Formula & Symmetry & System & Theory & Remark & Result \\
\hline
gas-phase ligand exchange between TaBr5 and AlH3 to form TaHBr4 and AlH2Br & - & - & transition-state theory with Eckart tunneling on r2SCAN-D4//ωB97X-D3(BJ) & not checked against measurements; in ωB97M-V at 300 °C it's limited by collisions, so only an upper bound; overstated, as the saddle lies below the reactants & log10 of the rate constant in cm³ molecule⁻¹ s⁻¹ (100 °C, high-pressure limit) -9.4; log10 of the rate constant in cm³ molecule⁻¹ s⁻¹ (200 °C, high-pressure limit) -9.3; log10 of the rate constant in cm³ molecule⁻¹ s⁻¹ (300 °C, high-pressure limit) -9.3; log10 of the rate constant in cm³ molecule⁻¹ s⁻¹ (400 °C, high-pressure limit) -9.3 \\
aqueous cleavage of the Ge-Si bond of Ge(OSiH3)2(SiH3)-SiH3 (a cluster model of SiGe under its native oxide) by F⁻ & - & extra explicit waters: 3, etchant: 1 M, mechanism: associative & PBE0-D3(BJ)/SMD//B3LYP-D4 & this method missed its lab check; in ωB97M-V/SMD it lies below a neighboring minimum, so is no barrier from that side & Gibbs energy of the third transition state relative to the separated reactants (H transfer, 25 °C) 129.4 kJ/mol \\
gas-phase reaction GaMe3 + NH3 → GaMe2(NH2) + CH4 & - & - & ωB97M(2)//PBE0-D3(BJ) & not checked against measurements; the barrier from the reactants' complex may be much higher & activation enthalpy at 298 K (one step, from separated reactants) 72.7 kJ/mol \\
hydroxylated α-Al2O3(0001), with 15.3 bridging OH per nm² & - & band of the bend of OH bonded to two Al and Mo (the 2nd highest in wavenumber of 4 such; one mode per cell) at the reacting site after the step O-H* + MoOCl4 → O-MoOCl3* + HCl, 1.4 nm² cell & DFT-PBEsol & not checked against measurements; the product may have lower forms & infrared intensity (per cell, field normal to the surface) 51 km/mol \\
2×1-reconstructed clean Ge(001) & - & reaction Si3H8(g) → SiH(SiH3)2* + H* (dissociative adsorption) at the two atoms of one dimer (bare Ge and bare Ge), 2.56 nm² surface cell & rev-vdW-DF2//r2SCAN+rVV10 & not checked against measurements & adsorption energy before reaction (negative if bound) -0.63 eV; reaction energy (from the separated reactants to the product) -1.65 eV \\
reaction ScCp2Cl* + H* → ScCpCl* + CpH* on Sc/Si-terminated ScSi(010) (axes c < a < b) & - & - & harmonic transition-state theory on rev-vdW-DF2 & this method missed its lab check on barriers; the saddle is only one stage's, and another may be higher; DFT didn't follow the whole path & log10 of the forward rate constant in s⁻¹ (200 °C, per site at unit coverages) -0.7; log10 of the forward rate constant in s⁻¹ (300 °C, per site at unit coverages) 1.8; log10 of the forward rate constant in s⁻¹ (400 °C, per site at unit coverages) 3.5 \\
Mo(CO)4* → Mo(CO)3* + CO* on the Si-terminated (10-11) surface of hexagonal MoSi2 & - & - & harmonic transition-state theory on r2SCAN+rVV10//rev-vdW-DF2 & the same calculation in rev-vdW-DF2 missed its lab check on barriers & log10 of the forward rate constant in s⁻¹ (200 °C) 8.3; log10 of the forward rate constant in s⁻¹ (300 °C) 9.2; log10 of the forward rate constant in s⁻¹ (400 °C) 9.9; log10 of the backward rate constant in s⁻¹ (300 °C, per site at unit coverages) 1.8 \\
neutral hydrolysis of the Si–C bond of the SiC or SiCO model cluster Si(OH)3-C(SiH3)3 in water & - & model with 3 extra explicit waters, reacting directly in pure water without forming an adduct & PBE0-D3(BJ)/SMD//B3LYP-D4 & this method missed its lab check & Gibbs energy of the reactant complex relative to the separated reactants (25 °C) 3.9 kJ/mol; Gibbs energy of the transition state relative to the separated reactants (Si-O forms, Si-C breaks and 4 H transfers, 25 °C) 117.8 kJ/mol; Gibbs energy of the product complex relative to the separated reactants (25 °C) -54.0 kJ/mol \\
disordered RuO2 layer on Ru(0001), with 3.8 OH per nm² (a model of ruthenium's native oxide) & - & reaction Hf(NMe2)4 → C8H23HfN4* + H* (by C-H scission; Hf(NMe2)4 = tetrakis(dimethylamido)hafnium) at a full inhibitor layer of acetic acid (bound by AcOH + OH* → C2H3O2* + H2O; 3.8 per nm²), 1.57 nm² cell, gas at 10 Pa & transition-state theory on rev-vdW-DF2//r2SCAN+rVV10 & not checked against measurements; a product has no bond to the surface, and might desorb; its electronic state is in doubt; one patch of a glass that a learned potential made; the product can fall back, so it assumes a further step that takes 1 s; with estimated vibrations & log10 of the net rate per site in s⁻¹, ignoring competing reactions (150 °C) -12.6; log10 of the net rate per site in s⁻¹, ignoring competing reactions (250 °C) -13.7; log10 of the net rate per site in s⁻¹, ignoring competing reactions (350 °C) -14.5 \\
amorphous SiO2 with one OH group to six Si (modelled as Si36O75H6) & - & reaction Si-OH + H2 → Si-H + H2O of one molecule with one Si-OH bond, at one 1.6 Å bond picked for a low product, with the attacked Si bonded to 4 O, and the leaving O to 1 H and 1 Si at an angle of 118° to the bond & r2SCAN on r2SCAN+rVV10 geometries & the same calculation in r2SCAN+rVV10 missed its lab check on reaction energies; the glass is a bond-switching model & reaction energy (from the free gas and the empty glass, with the by-product removed to the gas, negative if favourable) 0.93 eV \\
gaseous Ni(dmamp)⁺ & - & triplet, cation of: (1-dimethylamino-2-methyl-2-propoxo)nickel & B2GP-PLYP-D3(BJ)//ωB97X-D3(BJ) & the singlet is spin-contaminated, so the true gap may differ much & electronic energy of the singlet relative to the triplet 0.34 eV \\
beta-silicon nitride & P63/m & Mn_Si, charge 0, spin 3/2, about Cs symmetry, nucleus: Mn with 4 N at 1.80 to 1.85 Å, part of the defect and with the most spin & PBEsol on HSE06 geometries & transition-metal guests' couplings missed their lab check; the orbital term is left out, and may be large & isotropic ⁵⁵Mn hyperfine coupling a -84.0 MHz; axial ⁵⁵Mn hyperfine coupling b (A∥ = a + 2b) -34.8 MHz \\
amorphous AlOF & - & ligand transfer F* + BCl3 → Cl* + BFCl2, which hands Cl to a top Al atom (originally bonded to 4 F and 2 O), 1.39 nm² cell & r2SCAN+rVV10 & one site of one small amorphous model; the starting site has a lower form & length of the new Cl-Al bond in the product 2.60 Å \\
metal–ferroelectric–metal stack (P4mm BaTiO3 (001) film, RuAl (001) electrodes with Ru termination, short-circuited) & - & 16 cation planes thick, ending in TiO2 below and BaO above, CsCl-type RuAl strained to fit the film, abrupt single-domain model, at the bottom electrode & TASK on r2SCAN+rVV10 geometries & the same calculation in r2SCAN+rVV10 missed its lab check; the electrode is strained by up to 5.9%; carriers spilled into the film in r2SCAN+rVV10, so barriers and fields reflect a pinned band edge, not the interface; includes any change in the interface's bonding & change in the electron barrier on polarization switching (pointing away from the electrode minus toward it) 0.74 eV \\
ScAl7N8 & Cm & Y on Sc's site, an ordered alloy & r2SCAN with HSE06 band edges & - & highest stable charge 1 e; lowest stable charge 0.00 e \\
MoRhP & Pnma & DFT-r2SCAN optimised structure, b0 < a0 < c0 & DFT-PBEsol & - & mean Fermi velocity 3.00 ×10⁵ m/s \\
a-InGaZnO (In:Ga:Zn = 10:1:1) & - & In atom (with a share of the trapped electrons; neighbours O at 2.16, 2.17, 2.35 and 2.48 Å; nearest metal Zn at 2.57 Å; 2.58 Å from the defect) at interstitial H (charge -1; as a hydroxyl; nearest metals In at 2.6 Å, Ga at 2.6 Å, Ga at 2.8 Å, In at 2.8 Å and In at 3.1 Å) & DFT-r2SCAN & such values missed their lab check, which had only other elements; a learned potential made the glass; it may ionize in a larger cell; metals trap two of the electrons, and in HSE06 such forms are almost never as stable as charge +1; includes a lasting rearrangement of the glass & quadrupole coupling C_Q of ¹¹⁵In -381 MHz; field-gradient asymmetry η 0.31 \\
rutile-type TiO2 with 4 Sc and 4 Ta substituted on the Ti sublattice per 8-formula-unit cell & - & lowest-energy arrangement identified, zero stress, space group P-421m & HSE06 on r2SCAN+rVV10 geometries & not checked against measurements & theoretical band gap 4.8 eV \\
an isolated pair of neutral Zr and Ag atoms & - & lowest electronic state found, relative to the separate atoms & scalar-relativistic Hartree-Fock & not checked against measurements & interaction energy (1.3 Å apart) 55.53 eV; interaction energy (1.4 Å apart) 37.08 eV; interaction energy (1.5 Å apart) 25.16 eV; interaction energy (1.6 Å apart) 17.32 eV; interaction energy (1.8 Å apart) 8.524 eV; interaction energy (2 Å apart) 4.064 eV \\
wurtzite AlN(0001) sandwiched between short-circuited Mo-terminated MoN(0001) electrodes & - & 8 cation planes thick, NiAs-type MoN strained to fit the film, abrupt single-domain model, at the interface that the polarization points away from & r2SCAN+rVV10 & not checked against measurements & distance from the film's outermost cations to the electrode's first plane 2.65 Å; buckling of the electrode's first plane 0.08 Å; Bader charge of the nearer half of the electrode 4.10 e/nm²; mean Bader charge of the film's outermost N -2.16 e; greatest height of the film's N beyond its outermost cations 0.80 Å \\
decomposition of adsorbed Mo(OH)Cl to adsorbed MoCl and OH over the Mo/N-terminated (001) surface of β-Mo2N & - & - & harmonic transition-state theory on rev-vdW-DF2 & this method missed its lab check on barriers & log10 of the forward rate constant in s⁻¹ (200 °C) 2.2; log10 of the forward rate constant in s⁻¹ (300 °C) 4.3; log10 of the forward rate constant in s⁻¹ (400 °C) 5.7; log10 of the backward rate constant in s⁻¹ (300 °C, per site at unit coverages) 9.7 \\
the reaction Co(iPr-dad)2(g) + 2 SiH3CH3(g) → CoSi2(s) + 8/3 CH3CCH(g) + 2 CH3CN(g) + 2 C2H4(g) + 2 HCN(g) + 26/3 H2(g) & - & iPr-dad: 1,4-diisopropyl-1,4-diazabutadiene & rev-vdW-DF2 & this method missed its lab check, putting depositions too far uphill & electronic reaction energy 12.53 eV; reaction free energy with each gas at 1 bar (200 °C) 0.67 eV; reaction free energy with each gas at 1 bar (300 °C) -1.40 eV; reaction free energy with each gas at 1 bar (400 °C) -3.47 eV \\
amorphous InGaZnO4 of low density (5.24 g/cm³) & - & O atom (bonded to 1 In and 2 Ga at 1.82 to 2.29 Å), defect-free, quenched sample 3 & LAK on r2SCAN geometries & such values missed their lab check; a learned potential made the glass & quadrupole coupling C_Q of ¹⁷O 4.28 MHz \\
amorphous SiO2 bearing 4.1 OH groups per square nanometer & - & C atom (in a molecule with no bond to the surface; bonded to 2 H, N and C; one of 3 alike) of intact adsorbed NEt3, adsorbed at a surface density of 0.69 × 10¹⁴ per cm² & PBEsol ΔSCF on r2SCAN+rVV10 geometries & not checked against measurements; one small patch, and a learned potential made the glass; the surface is metastable, as it has a lower form; at best metastable, as a reacted form is lower & core-level C 1s binding-energy shift (relative to C bonded to 2 H, N and C in gaseous NEt3) 0.18 eV \\